First-principles data

Calculations on a neutral Rh-on-Au antisite in RhAuCu2 (P4/mmm) (32-atom cell, from the pure elements) with DFT (PBEsol) yield a formation energy of 0.63 eV.